tetragonal Al₂NiCo(110) surface (space group P4/mmm, No. 123) (film 6.0 angstroms in thickness) was studied in PBEsol, where its work function equals 4.87 eV. Within MS2, HP3-SiS₂ is found to have a theoretical band-gap energy of 3.75 eV. cubic Ga₂RuLi(110) surface (space group Fm3̄m, No. 225) (film 6.4 angstroms in thickness) was studied in PBE, where its specific surface energy equals 1.03 J/m². Within r²SCAN+D3(BJ)-ATM, BiIr2NbS8 (space group Pmn21) is found to have a theoretical lowest direct bandgap of 0.399 eV.